Computed values

According to PBEsol, PtSiS (Pca2_1) has a lowest zone-center optical phonon frequency (negative if imaginary) of 117.1 cm⁻¹, a mean electronic dielectric constant ε_∞ of 15.07 and an isotropically averaged refractive index n(λ → ∞) of 3.883. At the PET-MAD-S 1.6 (machine-learned potential) level, SrRuRhSi2 (I-4m2) shows a lowest zone-center optical phonon frequency (negative if imaginary) of 133.2 cm⁻¹. At the PBEsol level, CaMnNiP2 (I-4m2) shows a lowest zone-center optical phonon frequency (negative if imaginary) of 197.0 cm⁻¹. According to MACE-MPA-0+D3(BJ) (machine-learned potential), SrNiH6 (R-3m) has a lowest zone-center optical phonon frequency (negative if imaginary) of 95.88 cm⁻¹. According to MACE-MPA-0 (machine-learned potential), HgZn2Te3 (Imm2) has a lowest zone-center optical phonon frequency (negative if imaginary) of 33.74 cm⁻¹. At the MACE-MPA-0 (machine-learned potential) level, CsCNSe (Pnma) shows a lowest zone-center optical phonon frequency (negative if imaginary) of 20.98 cm⁻¹. According to EAM (force field), FeAu4 (I4/mmm) has a lowest zone-center optical phonon frequency (negative if imaginary) of 52.98 cm⁻¹. At the MACE-MPA-0 (machine-learned potential) level, NbMo4Cr (P4/mmm) shows a lowest zone-center optical phonon frequency (negative if imaginary) of 91.79 cm⁻¹.